| Crystal | Symmetry | Case | Theory | Remark | Magnetic moment per atom [μB per atom] | experimental value |
|---|---|---|---|---|---|---|
| intermetallic DyAgCu4 | F-43m, #216 | - | PBEsol+SOC | - | 0.79 | saturation moment per atom 1.47 μB (AuBe5 type, polycrystal, 4.2 K, extrapolated to infinite field, Faraday magnetization) |
| titanium nickel germanide TiNi6Ge6 | P6/mmm, #191 | - | r2SCAN | - | 0.10 | - |
| SrMnCl4 | P2/m | on the lattice of CaMnCl4 | PBEsol | - | 0.83 | - |
| Pu2O2S | P-3m1, #164 | - | HSE06 | - | 2.00 | - |
| intermetallic NbCo3 | I4/mmm, #139 | - | LDA | - | 0.37 | NbCo3 (C15, Fd-3m): saturation moment per atom 0.128 μB |
| intermetallic HfMn2Hg3 | P4/mmm, #123 | - | PBEsol | - | 0.00 | - |
| Ba6Re2N6O | R-3, #148 | - | PBEsol+SOC | doubtful | 0.00 | - |
| intermetallic ReAu3Cu | C2/c, #15 | -2% biaxial strain in the (100) plane | N12 | - | 0.16 | - |
| cobalt manganese fluoride CoMnF6 | R-3, #148 | - | PBEsol | - | 0.00 | - |
| AuCu3-type PuAl3 | - | +4.5% biaxial strain in the (001) plane | vdW-DF-cx+SOC | - | 0.00 | - |
| titanium chromium aluminum carbide TiCr2AlC2 | P63/mmc, #194 | +2% uniaxial strain along [0001] | r2SCAN | - | 0.45 | - |
| titanium vanadium manganese sulfide TiVMn2S8 | P-1, #2 | P-1 order with 33% unlike pairs | HSE06 | - | 0.58 | - |
| Ba2InMnO5 | Ima2 | - | r2SCAN | - | 0.44 | - |
| strontium manganese oxide SrMn7O12 | Im-3, #204 | - | HSEsol | - | 1.35 | - |
| iron rhodium germanide Fe2Rh3Ge | P-3m1, #164 | on the lattice of Fe2Co3Ge | MS2 | - | 1.25 | - |
| vanadium oxide VO2 | C2/m, #12 | on the lattice of MnO2 | HISS | - | 0.33 | - |